Computed values

formula, space group, functional, Sommerfeld constant γ from r2SCAN [mJ/(mol K²)]
TiZn2In, P4/mmm, r²SCAN with the coupling to phonons, 4.89
tetragonal In5CoEr, "P4/mmm, No. 123", r²SCAN with the coupling to phonons, 6.11
Y3C2, P-3m1, r²SCAN with the coupling to phonons, 4.44